Computed values

Within PBEsol ΔSCF on HSE06 geometries, a Si atom (bonded to 1 H at 1.46 Å and 3 O at 1.63 Å; 5.8 Å into the amorphous SiO2 from the interface) in a stack of nitrided SiO2 on Si(001) (remark: atoms' shifts narrowly missed their lab check; one small model of the interface; the frozen core made Si's shifts 12% too large in test molecules; includes this model's interface dipole) is found to have a Si 2p core-level shift with respect to the mean binding energy in the silicon interior of 3.20 eV, an initial-state shift ΔEB of the Si 2p level relative to its mean in the interior of the silicon of 0.99 eV and a core-hole screening contribution to the Si 2p shift with respect to the average line inside the elemental silicon of 2.21 eV.